## MgGa₂SiAs₄ (#111)
r2SCAN+rVV10 results
magnetic moment per atom: 0.00 Bohr magnetons per atom

## CaBi₂SiO₆ (#33)
r2SCAN meta-GGA results
magnetic moment per atom: 0.00 Bohr magnetons per atom

## Co₂GeO₅ (#62)
r2SCAN+U results
magnetic moment per atom: 0.50 Bohr magnetons per atom

## CuScO (#143)
r2SCAN meta-GGA results
magnetic moment per atom: 0.00 Bohr magnetons per atom